{"compound": "Cu2Ga2Te3S", "space_group": "C2", "system": "interstitial H, in the growth that favours it most", "method": "r2SCAN+rVV10 with HSE06 band edges", "charge-state +1 formation energy (E_F at the VB maximum) [eV]": 1.33, "charge-state -1 formation energy (E_F at the VB maximum) [eV]": 2.74, "charge-state -2 formation energy (E_F at the VB maximum) [eV]": 4.71, "charge-state -3 formation energy (E_F at the VB maximum) [eV]": 6.50}
{"compound": "ordered GeTe0.75S0.25", "space_group": "P2/c, no. 13", "system": "(001) face, outermost layer Ge, subsurface Ge and Te3S, from the bulk band edges", "method": "HSE06", "E_vac − E_VBM [eV]": 4.36}
{"compound": "CuPt-ordered InAs0.5P0.5", "system": "(01-18) face, outermost layer In2AsP, subsurface In2AsP, from the bulk band edges", "method": "r2SCAN+rVV10", "E_vac − E_VBM [eV]": 5.16}
{"compound": "ZrGe", "space_group": "Pnma", "system": "(100) surface, ending in Ge over Zr", "method": "r2SCAN", "shift of the outer Ge atoms toward the vacuum, relative to the slab midplane [Å]": -0.03}
{"compound": "wurtz-stannite Cu2MgSe4Si", "system": "gadolinium on the copper site", "method": "HSE06", "remark": "further charges may be stable; 4f levels left out", "(2+/0) charge transition level above the VBM [eV]": 1.32, "(2+/0) charge transition level below the CBM [eV]": 0.86, "(0/2-) charge transition level above the VBM [eV]": 1.93, "(0/2-) charge transition level below the CBM [eV]": 0.25}
{"compound": "C9H7BrCuN3O2", "space_group": "P-1, no. 2", "system": "(111) face, outermost layer OH2 (out of C4O2H4), subsurface C4OH2 (out of C4O2H4) and CuC4N2H, from the bulk band edges", "method": "HSE06", "electron affinity [eV]": 3.03}
{"compound": "Pt0.857Po0.143S2", "space_group": "P-3m1", "system": "random alloy", "method": "r2SCAN+rVV10", "heat of formation [eV per atom]": -0.35}
{"compound": "anglesite (lead sulfate)", "space_group": "Pnma, no. 62", "system": "(001) face, outermost layer 2 O, subsurface S, from the bulk band edges", "method": "HSE06", "E_vac − E_VBM [eV]": 8.12}